formula & symmetry & lab value & method & ΔH$_f$ [eV per atom] \\
\hline
NiInGe & Cmce, No. 64 & - & r2SCAN meta-GGA & -0.15 \\
Ni$_3$Pd$_{13}$Te$_2$ & C2/m, No. 12 & - & DFT (PBEsol) & -0.10 \\
ScNi$_2$B & Pnma, No. 62 & - & r2SCAN meta-GGA & -0.54 \\
CoPo$_2$ & P-3m1, No. 164 & - & r2SCAN+rVV10 & 0.05 \\
rock-salt HfN & Fm-3m & formation enthalpy = -369.4 kJ/mol (NaCl type) & r2SCAN meta-GGA & -1.88 \\
CuCoCr$_2$Te$_6$ & I4$_1$/amd, No. 141 & - & r2SCAN+rVV10 & -0.28 \\
Mo4Ir5Ge & P21/c & - & r2SCAN meta-GGA & -0.28 \\
Co$_3$Cu$_2$H$_3$ & I4/mmm, No. 139 & - & r2SCAN meta-GGA & 0.10 \\